formula	space group	case	functional	remark	core-level O 1s binding-energy shift (relative to the same site in the perfect crystal) [eV]	core-level O 1s binding-energy shift (relative to the mean over O's sites in the perfect crystal) [eV]
indium gallium zinc oxide (InGaZnO4)	P2/m	nearest-neighbor Sn_In–Vac_Ga pair, Ga and Zn ordered in rows, charge -2, on the In site with 6 O at 2.17 to 2.23 Å, atom: O with 1 Ga at 1.81 Å and 2 Zn at 1.89 to 2.00 Å, 2.2 Å from the defect	PBEsol ΔSCF on r²SCAN geometries	such values missed their lab check	-1.72	-1.46